Relaxed structures from a DFT study of the ligand transfer F* + SOCl2 → Cl* + SOFCl, which hands Cl to a top Hf atom (originally bonded to 6 F) on amorphous HfF4

They can include metastable forms and reference structures, such as a clean host or a free molecule. Learned potentials proposed many of the starting structures, and made any amorphous part.

A slab (Cl2F84Hf21OS), relaxed in r2SCAN+rVV10 with the first 41 atoms held:
109
Lattice="11.8 0 0 0 11.8 0 0 0 27.5" pbc="T T F"
F 5.717 9.584 6
F 1.492 7.548 6.907
F 9.397 2.659 7.144
F 1.214 11.111 7.293
F 5.964 4.958 7.647
F 2.848 3.16 7.697
F 9.274 11.02 7.718
F 5.382 11.571 7.737
F 3.58 6.214 7.822
F 3.494 8.928 7.803
Hf 5.394 9.531 7.841
F 5.854 7.575 8.051
F 11.416 1.073 8.326
F 5.754 2.096 8.572
F 0.294 3.442 8.555
F 7.288 9.639 8.612
F 8.407 6.707 8.658
Hf 2.073 7.484 8.687
Hf 10.201 2.698 8.822
F 10.072 4.825 8.817
F 11.653 7.276 8.796
F 3.118 0.094 8.944
F 1.584 5.478 9.087
Hf 5.205 5.897 9.073
Hf 1.021 11.507 9.11
F 1.482 9.423 9.271
Hf 2.189 3.504 9.42
Hf 8.826 10.73 9.517
Hf 5.036 0.693 9.615
F 9.318 0.978 9.594
F 9.474 8.8 9.646
Hf 9.971 6.732 9.745
F 4.931 10.3 9.732
F 11.016 10.793 9.744
F 8.427 3.249 9.844
F 3.878 7.447 9.807
F 1.375 1.622 9.867
F 7.02 11.754 9.894
F 3.743 4.77 10.005
F 3.712 2.307 10.123
F 6.196 4.356 10.172
F 6.252 6.873 10.534
F 10.865 2.768 10.879
F 1.647 7.307 10.855
F 10.923 5.343 11.001
F 1.735 11.214 11.129
F 6.031 1.942 11.164
F 11.091 7.796 11.205
F 1.279 3.825 11.306
F 8.715 6.677 11.356
F 7.426 8.958 11.393
F 4.167 0.22 11.486
Hf 7.34 3.424 11.555
F 9.028 11.061 11.595
F 8.415 1.673 12.022
F 11.299 0.4 12.139
F 9.159 4.104 12.197
F 6.9 5.216 12.404
Hf 7.017 7.361 12.409
Hf 11.326 3.979 12.488
F 2.287 9.21 12.487
Hf 0.778 7.758 12.616
F 11.576 9.574 12.809
Hf 2.915 11.119 12.804
F 0.579 5.715 12.889
F 5.101 6.948 12.872
F 4.642 10.061 12.915
Hf 9.668 0.491 13.119
F 2.344 1.302 13.078
F 3.985 4.431 13.333
F 2.536 6.923 13.435
F 10.502 2.384 13.469
F 6.798 2.992 13.509
F 10.751 7.363 13.572
F 4.615 1.591 13.738
F 1.088 3.376 13.751
F 6.695 8.826 13.803
F 8.295 6.866 13.93
F 6.446 11.603 13.932
F 9.484 10.416 14.007
F 1.309 10.971 14.129
F 10.398 4.849 14.205
Hf 3.049 2.841 14.358
F 8.36 1.182 14.604
Hf 4.007 6.231 14.682
F 0.9 8.451 14.661
F 10.948 0.253 14.787
F 4.426 8.336 14.816
F 3.643 11.116 14.763
Hf 11.39 10.043 14.878
Hf 6.358 1.68 15.044
Hf 5.505 10.072 14.99
F 5.8 5.767 15.113
F 2.771 4.637 15.342
Hf 9.93 6.526 15.295
F 4.819 3.011 15.548
F 10.134 8.553 15.679
F 2.385 1.887 15.834
F 5.548 0.201 16.12
F 7.03 9.813 16.085
F 11.533 6.237 16.243
F 3.406 6.787 16.406
F 7.178 2.448 16.545
F 8.628 5.995 16.543
F 0.171 10.293 16.655
O 4.537 9.724 16.973
S 3.122 9.619 17.391
Cl 2.683 11.455 18.152
Cl 3.189 8.532 19.101

A slab (Cl2F84Hf21OS), relaxed in r2SCAN+rVV10 with the first 41 atoms held:
109
Lattice="11.8 0 0 0 11.8 0 0 0 27.5" pbc="T T F"
F 5.717 9.584 6
F 1.492 7.548 6.907
F 9.397 2.659 7.144
F 1.214 11.111 7.293
F 5.964 4.958 7.647
F 2.848 3.16 7.697
F 9.274 11.02 7.718
F 5.382 11.571 7.737
F 3.58 6.214 7.822
F 3.494 8.928 7.803
Hf 5.394 9.531 7.841
F 5.854 7.575 8.051
F 11.416 1.073 8.326
F 5.754 2.096 8.572
F 0.294 3.442 8.555
F 7.288 9.639 8.612
F 8.407 6.707 8.658
Hf 2.073 7.484 8.687
Hf 10.201 2.698 8.822
F 10.072 4.825 8.817
F 11.653 7.276 8.796
F 3.118 0.094 8.944
F 1.584 5.478 9.087
Hf 5.205 5.897 9.073
Hf 1.021 11.507 9.11
F 1.482 9.423 9.271
Hf 2.189 3.504 9.42
Hf 8.826 10.73 9.517
Hf 5.036 0.693 9.615
F 9.318 0.978 9.594
F 9.474 8.8 9.646
Hf 9.971 6.732 9.745
F 4.931 10.3 9.732
F 11.016 10.793 9.744
F 8.427 3.249 9.844
F 3.878 7.447 9.807
F 1.375 1.622 9.867
F 7.02 11.754 9.894
F 3.743 4.77 10.005
F 3.712 2.307 10.123
F 6.196 4.356 10.172
F 6.255 6.874 10.531
F 10.863 2.767 10.88
F 1.649 7.308 10.856
F 10.922 5.341 11.001
F 1.733 11.213 11.129
F 6.03 1.942 11.164
F 11.092 7.793 11.207
F 1.279 3.822 11.306
F 8.714 6.675 11.354
F 7.427 8.958 11.396
F 4.164 0.222 11.485
Hf 7.34 3.424 11.555
F 9.027 11.062 11.595
F 8.414 1.674 12.022
F 11.297 0.399 12.143
F 9.158 4.105 12.199
F 6.898 5.216 12.403
Hf 7.016 7.36 12.409
Hf 11.325 3.979 12.488
F 2.289 9.211 12.49
Hf 0.782 7.758 12.618
F 11.576 9.571 12.809
Hf 2.913 11.121 12.804
F 0.584 5.714 12.884
F 5.094 6.954 12.858
F 4.644 10.068 12.915
Hf 9.665 0.492 13.12
F 2.341 1.306 13.076
F 3.992 4.428 13.328
F 2.534 6.922 13.448
F 10.5 2.385 13.469
F 6.794 2.99 13.507
F 10.759 7.36 13.577
F 4.61 1.584 13.744
F 1.086 3.374 13.752
F 6.689 8.821 13.806
F 8.3 6.871 13.924
F 6.447 11.603 13.933
F 9.483 10.417 14.005
F 1.303 10.978 14.123
F 10.402 4.851 14.206
Hf 3.048 2.844 14.354
F 8.359 1.186 14.605
Hf 4.021 6.229 14.677
F 0.903 8.456 14.663
F 10.943 0.255 14.791
F 4.417 8.336 14.811
F 3.635 11.106 14.766
Hf 11.39 10.045 14.877
Hf 6.355 1.679 15.045
Hf 5.502 10.072 14.988
F 5.824 5.77 15.074
F 2.769 4.644 15.33
Hf 9.929 6.527 15.297
F 4.823 3.021 15.539
F 10.133 8.554 15.677
F 2.392 1.895 15.837
F 5.538 0.201 16.116
F 7.031 9.819 16.079
F 11.528 6.241 16.253
F 3.478 6.757 16.428
F 8.622 5.995 16.538
F 7.17 2.44 16.553
F 0.173 10.292 16.653
O 4.545 9.717 16.973
S 3.137 9.597 17.409
Cl 2.68 11.436 18.151
Cl 3.241 8.53 19.13

A slab (Cl2F84Hf21OS), relaxed in r2SCAN+rVV10 with the first 41 atoms held:
109
Lattice="11.8 0 0 0 11.8 0 0 0 27.5" pbc="T T F"
F 5.717 9.584 6
F 1.492 7.548 6.907
F 9.397 2.659 7.144
F 1.214 11.111 7.293
F 5.964 4.958 7.647
F 2.848 3.16 7.697
F 9.274 11.02 7.718
F 5.382 11.571 7.737
F 3.58 6.214 7.822
F 3.494 8.928 7.803
Hf 5.394 9.531 7.841
F 5.854 7.575 8.051
F 11.416 1.073 8.326
F 5.754 2.096 8.572
F 0.294 3.442 8.555
F 7.288 9.639 8.612
F 8.407 6.707 8.658
Hf 2.073 7.484 8.687
Hf 10.201 2.698 8.822
F 10.072 4.825 8.817
F 11.653 7.276 8.796
F 3.118 0.094 8.944
F 1.584 5.478 9.087
Hf 5.205 5.897 9.073
Hf 1.021 11.507 9.11
F 1.482 9.423 9.271
Hf 2.189 3.504 9.42
Hf 8.826 10.73 9.517
Hf 5.036 0.693 9.615
F 9.318 0.978 9.594
F 9.474 8.8 9.646
Hf 9.971 6.732 9.745
F 4.931 10.3 9.732
F 11.016 10.793 9.744
F 8.427 3.249 9.844
F 3.878 7.447 9.807
F 1.375 1.622 9.867
F 7.02 11.754 9.894
F 3.743 4.77 10.005
F 3.712 2.307 10.123
F 6.196 4.356 10.172
F 6.28 6.86 10.517
F 10.864 2.765 10.88
F 1.665 7.312 10.867
F 10.921 5.332 10.994
F 1.727 11.217 11.129
F 6.027 1.936 11.168
F 11.1 7.778 11.23
F 1.288 3.807 11.308
F 8.692 6.667 11.335
F 4.166 0.224 11.486
Hf 7.343 3.414 11.542
F 7.401 8.923 11.505
F 9.026 11.054 11.594
F 8.416 1.664 12.011
F 11.299 0.399 12.135
F 9.158 4.102 12.208
F 6.886 5.199 12.367
Hf 11.326 3.985 12.483
Hf 6.958 7.311 12.475
F 2.299 9.219 12.5
F 4.929 7.109 12.628
Hf 0.806 7.767 12.626
F 0.614 5.709 12.843
F 11.586 9.575 12.815
Hf 2.902 11.143 12.8
F 4.62 10.081 12.94
Hf 9.668 0.493 13.112
F 2.368 1.342 13.066
F 4.166 4.452 13.291
F 10.499 2.388 13.465
F 6.83 2.998 13.509
F 2.513 6.928 13.547
F 10.856 7.359 13.634
F 4.636 1.636 13.734
F 1.09 3.374 13.749
F 8.441 6.979 13.861
F 6.603 8.791 13.881
F 9.485 10.417 14.005
F 6.428 11.592 13.971
F 1.296 11.012 14.122
F 10.43 4.867 14.209
Hf 3.073 2.9 14.325
F 6.134 6.204 14.495
Hf 4.17 6.251 14.515
F 8.351 1.175 14.6
F 0.937 8.519 14.699
F 10.936 0.268 14.783
F 4.284 8.358 14.842
F 3.632 11.198 14.753
Hf 11.383 10.056 14.88
Hf 6.361 1.696 15.045
Hf 5.448 10.082 15.015
F 2.767 4.747 15.167
Hf 9.936 6.534 15.306
F 4.86 3.118 15.498
F 10.138 8.565 15.694
F 2.474 1.948 15.824
F 5.521 0.249 16.138
F 6.919 9.799 16.171
F 11.508 6.258 16.317
F 4.23 6.365 16.399
F 7.182 2.479 16.538
F 8.583 5.951 16.475
F 0.119 10.365 16.669
O 4.371 9.822 16.965
S 2.909 9.92 17.184
Cl 2.459 8.368 18.404
Cl 2.681 11.484 18.459

A slab (Cl2F84Hf21OS), relaxed in r2SCAN+rVV10 with the first 41 atoms held:
109
Lattice="11.8 0 0 0 11.8 0 0 0 27.5" pbc="T T F"
F 5.717 9.584 6
F 1.492 7.548 6.907
F 9.397 2.659 7.144
F 1.214 11.111 7.293
F 5.964 4.958 7.647
F 2.848 3.16 7.697
F 9.274 11.02 7.718
F 5.382 11.571 7.737
F 3.58 6.214 7.822
F 3.494 8.928 7.803
Hf 5.394 9.531 7.841
F 5.854 7.575 8.051
F 11.416 1.073 8.326
F 5.754 2.096 8.572
F 0.294 3.442 8.555
F 7.288 9.639 8.612
F 8.407 6.707 8.658
Hf 2.073 7.484 8.687
Hf 10.201 2.698 8.822
F 10.072 4.825 8.817
F 11.653 7.276 8.796
F 3.118 0.094 8.944
F 1.584 5.478 9.087
Hf 5.205 5.897 9.073
Hf 1.021 11.507 9.11
F 1.482 9.423 9.271
Hf 2.189 3.504 9.42
Hf 8.826 10.73 9.517
Hf 5.036 0.693 9.615
F 9.318 0.978 9.594
F 9.474 8.8 9.646
Hf 9.971 6.732 9.745
F 4.931 10.3 9.732
F 11.016 10.793 9.744
F 8.427 3.249 9.844
F 3.878 7.447 9.807
F 1.375 1.622 9.867
F 7.02 11.754 9.894
F 3.743 4.77 10.005
F 3.712 2.307 10.123
F 6.196 4.356 10.172
F 6.253 6.872 10.534
F 10.864 2.768 10.879
F 1.648 7.309 10.854
F 10.922 5.342 11
F 1.735 11.213 11.129
F 6.029 1.941 11.163
F 11.091 7.794 11.205
F 1.28 3.824 11.306
F 8.714 6.674 11.356
F 7.427 8.955 11.398
F 4.165 0.221 11.484
Hf 7.339 3.423 11.555
F 9.026 11.062 11.595
F 8.413 1.673 12.021
F 11.296 0.4 12.14
F 9.158 4.103 12.198
F 6.899 5.214 12.406
Hf 7.017 7.358 12.411
Hf 11.326 3.98 12.487
F 2.292 9.212 12.49
Hf 0.78 7.761 12.615
F 11.576 9.574 12.805
Hf 2.915 11.122 12.805
F 0.579 5.717 12.886
F 5.097 6.948 12.866
F 4.649 10.07 12.917
Hf 9.666 0.492 13.12
F 2.341 1.307 13.071
F 3.986 4.428 13.327
F 2.534 6.922 13.438
F 10.502 2.385 13.468
F 6.79 2.987 13.507
F 10.755 7.367 13.573
F 4.608 1.572 13.745
F 1.088 3.377 13.752
F 6.691 8.818 13.807
F 8.298 6.865 13.931
F 6.454 11.6 13.936
F 9.484 10.417 14.005
F 1.301 10.983 14.119
F 10.399 4.851 14.203
Hf 3.05 2.841 14.353
F 8.361 1.19 14.605
Hf 4.009 6.23 14.679
F 0.904 8.458 14.658
F 10.941 0.256 14.791
F 4.419 8.335 14.811
F 3.63 11.097 14.769
Hf 11.392 10.047 14.875
Hf 6.356 1.674 15.044
Hf 5.501 10.07 14.99
F 5.807 5.772 15.099
F 2.773 4.638 15.337
Hf 9.935 6.529 15.295
F 4.824 3.017 15.535
F 10.138 8.555 15.68
F 2.392 1.887 15.832
F 5.532 0.196 16.114
F 7.032 9.816 16.08
F 11.548 6.241 16.229
F 3.426 6.778 16.412
F 7.166 2.427 16.559
F 8.647 5.99 16.553
F 0.18 10.296 16.649
O 4.55 9.708 16.978
S 3.144 9.586 17.422
Cl 2.691 11.42 18.178
Cl 3.261 8.511 19.138
